{"formula": "LaF₃ (bulk)", "sg": "P-3c1", "case": "etch reaction LaF3(s) + N2H4(g) → LaF3(N2H4)(g)", "xc": "ωB97M-V//r2SCAN+rVV10", "remark": "only r2SCAN+rVV10 has a lab check's verdict", "ΔE_rxn per atom removed (overall reaction) [eV]": 3.63}
{"formula": "wurtzite GaN", "sg": "P6₃mc, #186", "case": "Hᵢ–V_Ga, charge -1, spin 1/2, about C1 symmetry, nucleus: Ga with 4 N at 1.92 to 1.95 Å, 1.94 Å from the atom with the most spin", "xc": "PBEsol on HSE06 geometries", "remark": "the isotropic part lacks core polarization", "⁶⁹Ga isotropic hyperfine coupling [MHz]": -72.5, "⁶⁹Ga anisotropic hyperfine parameter b (A∥ = a + 2b) [MHz]": 3.11}